[LDA] R-niobium pentoxide, (100) in-plane biaxial strain of +1.5%, no out-of-plane cell relaxation: hole mass (harmonic mean over directions) = 1.959 m_e
[r2SCAN+SOC] monoclinic tungsten trioxide [No. 14], +3% shear, axes [010] and [001]: hole mass (harmonic mean over directions) = 1.731 m_e
[r²SCAN] Sc3InAlN5 [No. 160], under 2 GPa pressure: hole mass (harmonic mean over directions) = 0.653 m_e
[r2SCAN+D3(BJ)-ATM] CsNbO3 (cesium niobate) [No. 160] (remark: doubtful): hole mass (harmonic mean over directions) = 2.335 m_e
[HSE06] Rb6OSe2 [No. 164] (remark: doubtful): hole mass (harmonic mean over directions) = 1.299 m_e
[r²SCAN] Pb2Be2S3Se [R3m]: hole mass (harmonic mean over directions) = 0.411 m_e
[r²SCAN] Ga2Se2Te [No. 109], -1.5% (001) biaxial strain: hole mass (harmonic mean over directions) = 0.449 m_e, energy relative to the unstrained cell = 3.043 meV/atom, mean in-plane stress, positive in tension = -1.053 GPa
[r²SCAN] Sr5Bi2OTe [No. 123], under 4.5 GPa pressure: hole mass (harmonic mean over directions) = 0.201 m_e
[r2SCAN+D3(BJ)] C38H22 [No. 14], under 1 GPa pressure (remark: doubtful: two programs disagree under rVV10): hole mass (harmonic mean over directions) = 2.624 m_e
[r²SCAN] LaPtSbO6 [No. 163] (remark: doubtful): hole mass (harmonic mean over directions) = 2.832 m_e
[GGA-PBEsol] Ag2ZnSiSe2Te2 [C2], +1% uniaxial strain along [100] (remark: doubtful: the gap is so narrow that the bands may be inverted): hole mass (harmonic mean over directions) = 0.314 m_e
[r²SCAN] MgCN2 (magnesium cyanamide) [No. 166], ε = -3% along [0001], all other strain components zero: hole mass (harmonic mean over directions) = 1.132 m_e, energy relative to the unstrained cell = 12.63 meV/atom, uniaxial stress, positive in tension = -12.61 GPa
[r2SCAN+D3(BJ)] C7H4Br2S [No. 11] (remark: doubtful): hole mass (harmonic mean over directions) = 3.741 m_e
[GGA-PBEsol] Zn4Cd6SeSTe8 [P1], +0.5% biaxial strain in the (001) plane: hole mass (harmonic mean over directions) = 0.161 m_e, energy relative to the unstrained cell = 0.215 meV/atom, mean in-plane stress, positive in tension = 0.315 GPa
[HSE06+D3(BJ)] LuOBr [Pmmn], on the lattice of ScOBr (remark: doubtful): hole mass (harmonic mean over directions) = 0.712 m_e
[PBEsol+D3(BJ)] Li12As2BiP [No. 44], ε = -3.6% along [010], all other strain components zero (remark: doubtful): hole mass (harmonic mean over directions) = 0.415 m_e